Simulation summary

Ba3Mo2O9 (R-3c) | r2SCAN | density 6.02 g/cm³ | energy above competing phases 8 meV/atom | cohesive energy 5.86 eV/atom
As1 S1 Sc1 (Pnma) | r²SCAN+rVV10 | density 4.67 g/cm³ | cohesive energy 5.01 eV/atom | states at Fermi level 0.008 per eV per atom
Ge2 N3 Na1 (Cmc2₁) | r2SCAN | density 4.76 g/cm³ | energy above competing phases -124 meV/atom | cohesive energy 4.19 eV/atom
yttrium monochloride (R3̄m) | rev-vdW-DF2 | density 3.75 g/cm³ | states at Fermi level 0.87 per eV per atom
CrB-type HfAl | r2SCAN | density 9.09 g/cm³ | energy above competing phases 20 meV/atom | cohesive energy 5.43 eV/atom | states at Fermi level 0.51 per eV per atom; vs lab value: density = 8.97 g/cm³ (Bf type, powder, directly measured density)
barium phosphide (I4̄2d) | r²SCAN+rVV10 | density 4.50 g/cm³ | energy above competing phases -26 meV/atom | cohesive energy 4.01 eV/atom
Ca16 O48 Y1 Zr15 (P1̄) | r²SCAN0 | density 4.64 g/cm³ | energy above competing phases 30 meV/atom
As2 La1 Li3 (P3̄m1) | r²SCAN+rVV10 | density 4.49 g/cm³ | energy above competing phases -22 meV/atom | cohesive energy 3.71 eV/atom
As2 Ba2 Ge1 (P2₁/c) | r2SCAN | density 5.18 g/cm³ | energy above competing phases -15 meV/atom | cohesive energy 3.83 eV/atom
Ni3Sn2Sb (Cmcm) | r2SCAN | density 8.72 g/cm³ | energy above competing phases -2 meV/atom | cohesive energy 4.08 eV/atom | states at Fermi level 0.47 per eV per atom
La2 N3 Ta1 (C2/c) | r2SCAN | density 8.35 g/cm³ | energy above competing phases 9 meV/atom | cohesive energy 6.54 eV/atom | states at Fermi level 0.15 per eV per atom
Ga1 In2 Sb3 (I4̄m2) | r²SCAN+rVV10 | density 5.65 g/cm³ | energy above competing phases 14 meV/atom | cohesive energy 2.97 eV/atom
Nb2Mn3Al (P63/mmc), no spin | r2SCAN | density 7.72 g/cm³ | cohesive energy 4.37 eV/atom | states at Fermi level 1.218 per eV per atom
La3AlO6 (Cmc21) | r2SCAN | density 5.76 g/cm³ | energy above competing phases 23 meV/atom | cohesive energy 6.87 eV/atom
Ba3GaO (Pm-3m) | r2SCAN | density 5.16 g/cm³ | energy above competing phases 23 meV/atom | cohesive energy 3.65 eV/atom | states at Fermi level 0.70 per eV per atom
Ga1 Ho3 Te2 (Immm) | r²SCAN+rVV10 | density 8.32 g/cm³ | energy above competing phases 20 meV/atom | states at Fermi level 0.25 per eV per atom
Ca4 S1 Sb2 (I4̄2d) | r²SCAN+rVV10 | density 3.71 g/cm³ | energy above competing phases 68 meV/atom | cohesive energy 4.01 eV/atom
Mo1 W1 (Fd3̄m) | r2SCAN | density 14.73 g/cm³ | energy above competing phases 6 meV/atom | cohesive energy 6.80 eV/atom | states at Fermi level 0.50 per eV per atom
ScTeSe (P-1) | r²SCAN+rVV10 | density 5.42 g/cm³ | energy above competing phases 95 meV/atom | cohesive energy 4.54 eV/atom
Cu1 Zn3 (P6₃/mmc) | r2SCAN | density 8.22 g/cm³ | energy above competing phases 0 meV/atom | cohesive energy 2.17 eV/atom | states at Fermi level 0.20 per eV per atom
Li4 Mn3 O10 Ti2 (P1̄) | r²SCAN+U | density 3.88 g/cm³ | energy above competing phases 86 meV/atom
Cu5Al (P-62m) | r2SCAN | density 8.09 g/cm³ | energy above competing phases -2 meV/atom | cohesive energy 3.98 eV/atom | states at Fermi level 0.27 per eV per atom
CuGe2As3 (Cc) | PBEsol | density 5.50 g/cm³ | energy above competing phases 12 meV/atom | states at Fermi level 0.06 per eV per atom
Hf2 Ni2 Pd1 (P4/mbm) | r2SCAN | density 12.44 g/cm³ | energy above competing phases 10 meV/atom | cohesive energy 5.82 eV/atom | states at Fermi level 0.61 per eV per atom